Calculated properties

r2SCAN ΔSCF on r2SCAN+rVV10 geometries predicts that a C atom (in C3H9Si; bonded to 3 H and Si; one of 3 alike) of reacted SiMe3F (split into C3H9Si (on O) and F (on Hf)) on hydroxylated monoclinic HfO2(-111), with 2.3 terminal OH and 2.3 bridging OH per nm² (coverage 0.76 per nm²) (remark: not checked against measurements; other products may be lower) has a core-level C 1s binding-energy shift (relative to C bonded to 3 H and Si in gaseous SiMe3F) of -0.33 eV, an initial-state part of the C 1s shift (relative to C bonded to 3 H and Si in gaseous SiMe3F) of 0.69 eV and a final-state (screening) part of the C 1s shift (relative to C bonded to 3 H and Si in gaseous SiMe3F) of -1.02 eV.

PBEsol ΔSCF on r2SCAN+rVV10 geometries predicts that a C atom (in a molecule with no bond to the surface; bonded to 2 H, O and C; C-O 1.44 Å, C-C 1.51 Å) of intact adsorbed (3-aminopropyl)triethoxysilane on OH-terminated amorphous SiO2 (4.1 OH nm⁻²) (coverage = 0.69/nm2) (remark: not checked against measurements; one small patch, and a learned potential made the glass; the surface is metastable, as it has a lower form) has a core-level C 1s binding-energy shift (relative to C bonded to 2 H, O and C in gaseous APTES) of -0.04 eV.

HSE06 ΔSCF gives a C atom (bonded to 4 Si at 1.84 to 1.93 Å; 2.1 Å from the defect's centre; 2.9 Å into the 4H-SiC from the interface) at interstitial H (charge -1; 1.7 Å into the 4H-SiC from the interface) in a stack of SiO2 on 4H-SiC(1-100) (remark: atoms' shifts narrowly missed their lab check; one small model of the interface) a core-level C 1s binding-energy shift (relative to the mean line inside the 4H-SiC without the defect) of -0.48 eV.

PBEsol ΔSCF on r2SCAN+rVV10 geometries predicts that a C atom (bonded to 3 H and C; 2.0 Å above the adsorbate-free surface's top heavy atom; one of 7 alike) of intact adsorbed Ti(OiPr)4 on β-Si3N4 (0001) surface without adsorbates (coverage = 0.67/nm2) (remark: not checked against measurements; the surface is metastable, as it has a lower form) has a core-level C 1s binding-energy shift (relative to C bonded to 3 H and C in gaseous Ti(OiPr)4) of 0.32 eV.

RPBE ΔSCF on r2SCAN+rVV10 geometries predicts that a C atom (bonded to 3 H and N) of intact adsorbed MeNH2 on (0001) surface of ruthenium with every fcc hollow occupied by one hydrogen atom (coverage = 0.99/nm2) (remark: not checked against measurements) has a core-level C 1s binding-energy shift (relative to C bonded to 3 H and N in gaseous MeNH2, after adding the adsorbate-free surface's work function) of -0.80 eV.

PBEsol ΔSCF on r2SCAN+rVV10 geometries gives a C atom (in C12H29N3Ta; bonded to N and 3 C) of reacted Ta(NtBu)(NEt2)3 (split into C12H29N3Ta (on Si) and C4H10N (on Si)) on clean Si(100)-p(2×2) surface with asymmetric dimers (coverage = 0.42/nm2) (remark: not checked against measurements; other products may be lower) a core-level C 1s binding-energy shift (relative to C bonded to N and 3 C in gaseous Ta(NtBu)(NEt2)3) of 0.36 eV.

PBEsol ΔSCF on r2SCAN+rVV10 geometries predicts that a C atom (in C2H6Al; bonded to 3 H and Al; C-Al 1.98 Å) of the adsorbed product of the step AlMe3 → AlMe2* + Me* on clean InAs(110) (coverage = 0.64/nm2) (remark: not checked against measurements; the product may have lower forms) has a core-level C 1s binding-energy shift (relative to C bonded to 3 H and Al in gaseous AlMe3) of -1.22 eV.

PBEsol ΔSCF on r2SCAN+rVV10 geometries gives a C atom (in C2H5; bonded to 2 H and C, and to Zn of the surface) of reacted ZnEt2 (split into C2H5Zn (on O) and C2H5 (on Zn)) on hydroxylated wurtzite ZnO(0001), with 5.6 bridging OH per nm² (coverage 0.92 per nm²) (remark: not checked against measurements; the slab has an unscreened polarization field; other products may be lower) a core-level C 1s binding-energy shift (relative to C bonded to 2 H, C and Zn in gaseous ZnEt2) of -3.00 eV.

r2SCAN ΔSCF on r2SCAN+rVV10 geometries gives a C atom (in CH3; bonded to 3 H, and to Ti of the surface) of the adsorbed product of the step GaMe3 → GaMe2* + Me* on clean TiN(100) (coverage = 0.86/nm2) (remark: not checked against measurements; the program warned about the relaxation's electronic state; the product may have lower forms) a core-level C 1s binding-energy shift (relative to C bonded to 3 H and Ga in gaseous GaMe3, after adding the adsorbate-free surface's work function) of -3.78 eV, an initial-state part of the C 1s shift (relative to C bonded to 3 H and Ga in gaseous GaMe3, after adding the adsorbate-free surface's work function) of -1.45 eV and a final-state (screening) part of the C 1s shift (relative to C bonded to 3 H and Ga in gaseous GaMe3, after adding the adsorbate-free surface's work function) of -2.33 eV.

RPBE ΔSCF on r2SCAN+rVV10 geometries predicts that a C atom (in CO; bonded to O, and to 3 W of the surface) of reacted COS (split into CO (on W) and S (on W)) on W(110) (clean surface) (coverage = 0.88/nm2) (remark: not checked against measurements; other products may be lower) has a core-level C 1s binding-energy shift (relative to C bonded to O and S in gaseous COS, after adding the adsorbate-free surface's work function) of -5.73 eV.

HSE06 ΔSCF on r2SCAN+rVV10 geometries gives a C atom (bonded to 2 H, C and S) of intact adsorbed BuSH on clean Ge(100)-p(2×2) surface with asymmetric dimers (coverage = 0.78/nm2) (remark: not checked against measurements; less sure, as electrons probably drifted into a level that the hole pulls down) a core-level C 1s binding-energy shift (relative to C bonded to 2 H, C and S in gaseous BuSH) of -0.90 eV.

PBEsol ΔSCF on r2SCAN+rVV10 geometries gives a C atom (in CO; bonded to O, and to 3 Ta of the surface) of reacted CO2 (split into CO (on Ta) and O (on Ta)) on Ta(110) (clean surface) (coverage = 0.81/nm2) (remark: not checked against measurements; other products may be lower) a core-level C 1s binding-energy shift (relative to C bonded to 2 O in gaseous CO2, after adding the adsorbate-free surface's work function) of -8.35 eV.

r2SCAN ΔSCF on r2SCAN+rVV10 geometries predicts that a C atom (bonded to 3 H and N; one of 6 alike) of intact adsorbed Ga(NMe2)3 on OH-terminated amorphous InGaZnO4 (6.9 OH nm⁻²) (coverage = 0.86/nm2) (remark: not checked against measurements; one small patch, and a learned potential made the glass; the surface is metastable, as it has a lower form; a bond of the surface opens) has a core-level C 1s binding-energy shift (relative to C bonded to 3 H and N in gaseous Ga(NMe2)3) of -0.37 eV, an initial-state part of the C 1s shift (relative to C bonded to 3 H and N in gaseous Ga(NMe2)3) of 0.52 eV and a final-state (screening) part of the C 1s shift (relative to C bonded to 3 H and N in gaseous Ga(NMe2)3) of -0.89 eV.

PBEsol ΔSCF on r2SCAN+rVV10 geometries gives a C atom (bonded to 3 H and S; one of 2 alike) of intact adsorbed Me2S2 on Cu(111) (clean surface) (coverage = 1.14/nm2) (remark: not checked against measurements; at best metastable, as a reacted form is lower) a core-level C 1s binding-energy shift (relative to C bonded to 3 H and S in gaseous Me2S2, after adding the adsorbate-free surface's work function) of -0.75 eV.

PBEsol ΔSCF on r2SCAN+rVV10 geometries gives a C atom (in C2H6Ga; bonded to 3 H and Ga; one of 2 alike) of the adsorbed product of the step O-H* + GaMe3 → O-GaMe2* + CH4 on hydroxylated rutile SnO2(110), with 4.7 terminal OH and 4.7 bridging OH per nm² (coverage 0.78 per nm²) (remark: not checked against measurements; the product may have lower forms) a core-level C 1s binding-energy shift (relative to C bonded to 3 H and Ga in gaseous GaMe3) of -1.03 eV.

r2SCAN ΔSCF on r2SCAN+rVV10 geometries gives a C atom (bonded to H and 2 C, and to Mg of the surface) of intact adsorbed hexafluoroacetylacetone (enol) on bare MgO(100) (coverage 0.71 per nm²) (remark: not checked against measurements; at best metastable, as a reacted form is lower; a bond of the surface opens) a core-level C 1s binding-energy shift (relative to C bonded to H and 2 C in gaseous Hhfac) of -3.20 eV, an initial-state part of the C 1s shift (relative to C bonded to H and 2 C in gaseous Hhfac) of -2.09 eV and a final-state (screening) part of the C 1s shift (relative to C bonded to H and 2 C in gaseous Hhfac) of -1.11 eV.

PBEsol ΔSCF on r2SCAN+rVV10 geometries gives a C atom (bonded to 3 C and Ru) of intact adsorbed Ru(EtCp)2 on bare Rh(111) (coverage 1.01 per nm²) (remark: not checked against measurements; partly dissociated, with a bond stretched by over 18%; a charge-transfer final state, so the main line may lie higher) a core-level C 1s binding-energy shift (relative to C bonded to 3 C and Ru in gaseous Ru(EtCp)2, after adding the adsorbate-free surface's work function) of -0.05 eV.

PBEsol ΔSCF on r2SCAN+rVV10 geometries predicts that a C atom (bonded to 3 H and N; C-N 1.43 Å; one of 7 alike) of intact adsorbed Sn(NMe2)4 on clean monoclinic ZrO2(-111) slab (coverage = 0.75/nm2) (remark: not checked against measurements) has a core-level C 1s binding-energy shift (relative to C bonded to 3 H and N in gaseous Sn(NMe2)4) of -0.87 eV.

r2SCAN ΔSCF on r2SCAN+rVV10 geometries predicts that a C atom (bonded to H and 2 O) of intact adsorbed HCOOH on clean InP(110) (coverage = 0.68/nm2) (remark: not checked against measurements; less sure, as electrons probably drifted into a level that the hole pulls down) has a core-level C 1s binding-energy shift (relative to C bonded to H and 2 O in gaseous HCOOH) of -2.18 eV and a final-state (screening) part of the C 1s shift (relative to C bonded to H and 2 O in gaseous HCOOH) of -3.37 eV.

PBEsol ΔSCF on r2SCAN+rVV10 geometries gives a C atom (bonded to 3 H and N; one of 6 alike) of intact adsorbed Al(NMe2)3 on hydroxylated α-Al2O3(0001) termination with 15.3 μ-OH/nm² (coverage = 0.73/nm2) (remark: not checked against measurements) a core-level C 1s binding-energy shift (relative to C bonded to 3 H and N in gaseous Al(NMe2)3) of -1.80 eV.

r2SCAN ΔSCF on r2SCAN+rVV10 geometries predicts that a C atom (bonded to 3 H and Si; one of 3 alike) of intact adsorbed SiHMe3 on clean anatase-TiO2(101) slab (coverage = 0.86/nm2) (remark: not checked against measurements) has a core-level C 1s binding-energy shift (relative to C bonded to 3 H and Si in gaseous SiHMe3) of -0.26 eV, an initial-state part of the C 1s shift (relative to C bonded to 3 H and Si in gaseous SiHMe3) of 0.70 eV and a final-state (screening) part of the C 1s shift (relative to C bonded to 3 H and Si in gaseous SiHMe3) of -0.96 eV.

all-electron r2SCAN ΔSCF on r2SCAN+rVV10 geometries gives a C atom (bonded to 3 H and Si; one of 3 alike) of gaseous aminotrimethylsilane (SiMe3(NH2)) (gas phase, single molecule) a core-level C 1s binding-energy shift (relative to C bonded to 4 H in gaseous CH4) of -1.11 eV.

PBEsol ΔSCF on r2SCAN+rVV10 geometries predicts that a C atom (bonded to H and 2 C; C-C 1.39 Å) of intact adsorbed aniline on AlN(0001) slab with three F adatoms per four first-layer Al atoms (coverage = 1.00/nm2) (remark: not checked against measurements; the slab has an unscreened polarization field; a bond of the surface opens) has a core-level C 1s binding-energy shift (relative to C bonded to H and 2 C in gaseous aniline, 1.39 and 1.39 Å from its heavy neighbours) of 1.08 eV.

RPBE ΔSCF on r2SCAN+rVV10 geometries predicts that a C atom (bonded to 2 H, N and C; one of 4 alike) of intact adsorbed Hf(NEtMe)4 on bare C54-TiSi2(001) (coverage 0.64 per nm²) (remark: not checked against measurements; the thin slab distorts; the surface is metastable, as it has a lower form; the hole is probably overscreened in this small cell; a charge-transfer final state, so the main line may lie higher) has a core-level C 1s binding-energy shift (relative to C bonded to 2 H, N and C in gaseous Hf(NEtMe)4, after adding the adsorbate-free surface's work function) of -0.47 eV.